First-principles data

compound & space group & case & theory & remark & dissolution energy neglecting zero-point vibrations [eV] & E_sol (with ZPE) [eV] \\
\hline
hexagonal WC & P-6m2, hexagonal & one P atom captured by the C monovacancy, P coordination: 6 W + 8 C, incl. E_f of the C vacancy, μ_P from P2(g), μ_C from elemental C & r²SCAN & not checked against measurements & 0.17 & 0.24 \\